4H-SiC (P63mc), Se on C's site, on the hexagonal site of C, net spin 1 μB at charge +1 and 0 μB at charge 0 by DFT-r2SCAN (remark: such values missed their lab check) -> reorganisation energy λ for q = +1, starting at the q = 0 equilibrium geometry 0.48 eV, Huang–Rhys factor S for relaxation in charge state +1 from the geometry of charge state 0 8.9, effective phonon frequency ħΩ for charge state +1 in the +1/0 configuration coordinate diagram 48 meV, reorganisation energy λ for q = 0, starting at the q = +1 equilibrium geometry 0.29 eV, Huang–Rhys factor S for relaxation in charge state 0 from the geometry of charge state +1 5.0, effective phonon frequency ħΩ for charge state 0 in the +1/0 configuration coordinate diagram 46 meV
amorphous phase of In-Ga-Zn-O with 1:3:2 cation stoichiometry, Zn atom (bonded to 4 O at 1.93 to 2.02 Å), defect-free, melt-quenched sample 7 by LAK on r2SCAN geometries (remark: such values missed their lab check; a learned potential made the glass) -> ⁶⁷Zn quadrupolar coupling constant C_Q 23.1 MHz
decomposition of surface-bound CH3C(O)C(CH)CH2 to surface-bound CH2C(CH)C(CH2)O and hydrogen adatom on Ru(10-11) by harmonic transition-state theory on rev-vdW-DF2 (remark: this method missed its lab check on barriers) -> log₁₀ of the forward rate constant kf (s⁻¹) at 200 °C 8.1, log₁₀ of the forward rate constant kf (s⁻¹) at 300 °C 8.9, log₁₀ of the forward rate constant kf (s⁻¹) at 400 °C 9.5, log₁₀(k_−1/s⁻¹), reverse step, per site with θ = 1 for each reacting adsorbate, T = 300 °C 6.3
adsorbate-free W(100), one impact of a neutral 15 eV He atom, normally incident, aimed 1.27 Å from a top-layer W atom and 1.01 Å from one 1.5 Å deep, substrate temperature 0 K, depths relative to the highest substrate atom, negative above it by r2SCAN molecular dynamics (remark: one trajectory, not a mean) -> nearest-neighbor distance of the projectile at t = 0.5 fs 3.51 Å, nearest-neighbor distance of the projectile at t = 2.9 fs 2.91 Å, nearest-neighbor distance of the projectile at t = 5.3 fs 2.35 Å, nearest-neighbor distance of the projectile at t = 7.8 fs 1.83 Å, nearest-neighbor distance of the projectile at t = 10.4 fs 1.45 Å, nearest-neighbor distance of the projectile at t = 13.5 fs 1.48 Å
gas-phase reaction TiCl2(OiPr)2 → TiCl(OiPr)2 + Cl by ωB97M-V//PBE0-D3(BJ) -> BDE at 298 K 392.7 kJ/mol, Gibbs free energy of reaction at 298 K and 1 bar 349 kJ/mol, Gibbs free energy of reaction at 500 K and 1 bar 319 kJ/mol, Gibbs free energy of reaction at 700 K and 1 bar 288 kJ/mol
gaseous OsH3⁻, triplet, anion of: osmium trihydride by ωB97X-D3(BJ) (remark: a ground state's spin is unsure) -> shortest distance from the central osmium atom to a ligand hydrogen atom 1.635 Å, longest Os(center)–H(ligand) distance 1.793 Å, smallest ∠(H–Os–H) 72 °, ∠(H–Os–H)_max 146 °
an isolated pair of neutral Si and Ta atoms, lowest electronic state found, spin-unrestricted by scalar-relativistic r2SCAN -> ⟨S²⟩ value at R = 1.2 Å 3.76, ⟨S²⟩ value at R = 1.3 Å 3.76, ⟨S²⟩ value at R = 1.4 Å 3.77, ⟨S²⟩ value at R = 1.5 Å 3.77, ⟨S²⟩ value at R = 1.6 Å 3.77, ⟨S²⟩ value at R = 1.8 Å 3.78
SiMeCl3 adsorbed on α-quartz SiO2(0001) with 9.7 geminal silanols per nm², coverage 0.70 per nm², intact by r2SCAN+rVV10 (remark: this method missed its lab check) -> adsorption energy (negative if bound) -0.38 eV
initially bare Si0.5Ge0.5(100), with buckled dimers (p(2×2)), after adsorbing 8.2 Br per nm², surface area of 1.23 nm² per cell by rev-vdW-DF2//r2SCAN+rVV10 (remark: a rebuilt layer, which a real surface needn't reach; one random arrangement of the alloy; r2SCAN+rVV10 missed its lab check on level shifts) -> change in vacuum level on surface modification, aligned to the potential in the slab interior 0.75 eV
P42/nmc-phase ZrO2 whose cation sites are 6.25% La and whose O sites are 1.56% vacant, the vacancies compensating the dopant, Zr30La2O63 SQS supercell, one configuration, matched to the polar phase's (111) plane at 0% biaxial strain, own lowest-energy orientation by r2SCAN+rVV10 (remark: this method missed its lab check) -> direction-averaged clamped-strain static permittivity 48.8, out-of-plane static dielectric constant (constant strain, fourfold axis ~55° from the surface normal) 49.0, minimum principal static dielectric constant (clamped, constant strain) 21.0, median principal value of the static relative permittivity tensor, constant strain 59.3, largest principal static dielectric constant at fixed strain 66.1
acetylacetone (enol) adsorbed on Ge(100)-(2×1), with one Cl on each dimer atom, not dissociated, surface concentration 0.78E14 cm-2 by rev-vdW-DF2//r2SCAN+rVV10 (remark: not checked against measurements) -> adsorption energy (negative if bound) -0.36 eV
the reaction Rh(acac)(cod)(g) + 67/2 H2O2(g) → Rh(s) + 13 CO2(g) + 43 H2O(g), acac: acetylacetonate, cod: 1,5-cyclooctadiene by optB88-vdW//rev-vdW-DF2 (remark: this method missed its lab check, putting depositions too far uphill) -> reaction energy from total electronic energies -102.74 eV, Gibbs reaction energy at 200 °C, all gases at 1 bar each -117.70 eV, Gibbs reaction energy at 300 °C, all gases at 1 bar each -120.64 eV, Gibbs reaction energy at 400 °C, all gases at 1 bar each -123.51 eV
disordered RuO2 layer on Ru(0001), with 3.8 OH per nm² (a model of ruthenium's native oxide), reaction [C4H9S]* + Ru(tmm)(CO)3 → [C4H9S]Ru(tmm)(CO)2* + CO (Ru(tmm)(CO)3 = tricarbonyl(trimethylenemethane)ruthenium) at a full inhibitor layer of butanethiol (bound by BuSH + OH* → C4H9S* + H2O; 3.8 per nm²), 1.57 nm² cell, gas at 10 Pa by transition-state theory on optB88-vdW//r2SCAN+rVV10 (remark: not checked against measurements; its electronic state is in doubt; one patch of a glass that a learned potential made; with estimated vibrations) -> log10 of the net rate per site in s⁻¹ at 150 °C, ignoring competing reactions -14.0, log10 of the net rate per site in s⁻¹ at 250 °C, ignoring competing reactions -11.6, log10 of the net rate per site in s⁻¹ at 350 °C, ignoring competing reactions -9.9
a-TiO2 (4.1 OH/nm²), reaction O-H* + Ti(NMe2)4 → O-Ti(NMe2)3* + HNMe2 (Ti(NMe2)4 = tetrakis(dimethylamido)titanium) at a full inhibitor layer of acetic acid (bound by AcOH + OH* → C2H3O2* + H2O; 4.1 per nm²), less one molecule per cell,, A = 1.46 nm² per cell by optB88-vdW//r2SCAN+rVV10 (remark: not checked against measurements; one patch of a glass that a learned potential made) -> reaction energy from the separated reactants to the adsorbed products -2.43 eV, reaction energy between isolated reactants and isolated products -1.83 eV
amorphous Al2O3 capped with amorphous HfO2, Hf atom (bonded to 7 O at 2.05 to 2.37 Å; 2.9 Å from the defect's centre; 3.1 Å into the amorphous HfO2 from the interface) at an O vacancy (charge +1; spin moment 1 μB; 1.7 Å into the amorphous HfO2 from the interface) in a stack by PBEsol ΔSCF on HSE06 geometries (remark: atoms' shifts narrowly missed their lab check; one small model of the interface; the mean of any spin-split line; includes a wider rearrangement of the stack; the carrier is trapped on other atoms nearby; includes a move of the unpaired electrons, which photoemission may not show; the frozen core made Hf's shifts 21% too large in test molecules) -> Hf 4f binding energy shift relative to the average inside the defect-free amorphous HfO2 0.19 eV
wurtzite GaN doped with 41.7% In on the cation sites, zero external stress, random alloy modelled by one Ga28In20N48 SQS by DFT-HSE06 (remark: this method missed its lab check) -> theoretical energy gap (counting any defect levels) 1.88 eV